Calculated properties

| compound | space group | theory | remark | net magnetic moment μ [μB per atom] |
|---|---|---|---|---|
| MnTeO₃ | Pnma, orthorhombic | HSE06 | - | 0.00 |
| VMnFe₄Si₂ | R3̄m, rhombohedral | r²SCAN | - | 0.50 |
| PtGeS | Pca2₁, orthorhombic | r²SCAN+rVV10 | - | 0.00 |
| HoMgNi₂As₂ | P6₃/mmc, hexagonal | r²SCAN | 4f moments left out | 0.00 |
| CuP₄Se₄I | Cmce, orthorhombic | r²SCAN+rVV10 | - | 0.00 |
| LiNO₃ | R3̄c, rhombohedral | r²SCAN+rVV10 | - | 0.00 |
| 12R-Rb2LiFeF6 | R-3m | r²SCAN+U | the magnetic order is undecided | 0.00 |
| YNiO3 | Pnma | r²SCAN | - | 0.20 |
| MnCo₂Ga₃ | P4/mmm, tetragonal | r²SCAN | - | 0.00 |
| Cd₄TeSeS₂ | I4̄, tetragonal | r²SCAN+rVV10 | - | 0.00 |
| TlSe-type TlInS₂ | - | r²SCAN+rVV10 | - | 0.00 |
| LiMgN | Pnma | r²SCAN | - | 0.00 |